| Formula | Symmetry | System | Theory | Remark | Result | experimental value |
|---|---|---|---|---|---|---|
| Na4YNbO6 | C2 | - | DFT (PBEsol) | - | atomic volume 12.6 Å³/atom | - |
| PtRuCl<sub>6</sub> | Fdd2 | - | r2SCAN+U | - | atomic volume 23.4 Å³/atom | - |
| ErGaS3 | Ama2 | - | optB86b-vdW | 4f moments left out | net magnetic moment μ 0.00 μ_B/atom | - |
| Mg32PtV7O40 | P2/m | - | r2SCAN+U | the magnetic order is undecided | net magnetic moment μ 0.04 μ_B/atom | - |
| LiPtPb (210) | F-43m | - | r2SCAN+rVV10 | - | surface formation energy 0.98 J/m2 | - |
| Sr<sub>12</sub>Al<sub>14</sub>O<sub>32</sub>Te | I-4 | - | r2SCAN meta-GGA | - | net magnetic moment μ 0.00 μ_B/atom | - |
| NaMoO<sub>3</sub>F | P2<sub>1</sub>/m | - | QSGW | - | minimum vertical gap E<sub>g</sub>,dir in qsGW 7.06 eV | - |
| Hf<sub>5</sub>O<sub>9</sub>S | Pca2<sub>1</sub> | - | HSE06 hybrid DFT | - | theoretical direct band gap 3.27 eV | - |
| NaLa2Sb3O11 | Pn-3 | - | r2SCAN meta-GGA | - | density 6.35 g/cm³; energy above the lowest-energy combination of other phases 53 meV per atom; energy of cohesion 5.11 eV per atom | - |
| TaVC<sub>2</sub> | R-3m | - | DFT (PBEsol) | - | rigidity modulus 232 GPa; E 563 GPa | - |
| CaY<sub>4</sub>AgSiBi | Fmmm | - | DFT (PBEsol) | - | atomic volume 25.9 Å³/atom | - |
| MgCdZn2Se4 | I-42m | - | r2SCAN+rVV10 | - | atomic volume 24.7 Å³/atom | - |
| CdSiN<sub>2</sub> | Pna2<sub>1</sub> | B<sub>Si</sub> | the study of a defect (r2SCAN, against HSE06's band edges) | - | defect formation energy at mid-gap under the most favorable growth conditions 2.80 eV | - |
| SiO<sub>2</sub> | C2/m | - | r2SCAN+rVV10 | - | net magnetic moment μ 0.00 μ_B/atom | - |
| Ni<sub>4</sub>Sn<sub>3</sub> | Pm | - | r2SCAN meta-GGA | - | incompressibility 140 GPa | - |
| ScCl<sub>2</sub> | P6<sub>3</sub>/mmc | - | r2SCAN+D4 | - | E<sub>f</sub> -2.27 eV per atom | - |
| RbNb<sub>2</sub>O<sub>4</sub> | Amm2 | - | r2SCAN meta-GGA | - | density 5.93 g/cm³; energy above the lowest-energy combination of other phases 16 meV per atom; energy of cohesion 6.14 eV per atom; density of states at the Fermi level 0.21 per eV per atom | - |
| Ag<sub>4</sub>ZrSnS<sub>6</sub> | P3 | - | r2SCAN meta-GGA | - | E<sub>f</sub> -0.62 eV per atom | - |
| zinc-blende ScP | - | - | HSE06 hybrid DFT | - | theoretical direct band gap 2.42 eV | ScP (Fm-3m): band gap 1.1 eV |
| PtCuZn<sub>2</sub> (112) | I4/mmm | - | r2SCAN+rVV10 | - | surface formation energy 1.54 J/m2 | - |
| ordered YSb<sub>0.25</sub>As<sub>0.75</sub> | Pm-3m | - | r2SCAN+rVV10 | - | density 5.65 g/cm³; energy above the lowest-energy combination of other phases 48 meV per atom; energy of cohesion 5.35 eV per atom; density of states at the Fermi level 0.08 per eV per atom | - |
| ZrFe4Si2 | Pnnm | (010) surface | r2SCAN meta-GGA | - | WF 3.82 eV | - |
| TiGeAs | P4/nmm | (001) surface | r2SCAN meta-GGA | - | WF 5.00 eV | - |
| Cs<sub>12</sub>Bi<sub>3</sub>CuO<sub>11</sub> | P1 | - | r2SCAN+rVV10 | - | density 5.51 g/cm³; energy above the lowest-energy combination of other phases 21 meV per atom; energy of cohesion 3.37 eV per atom | - |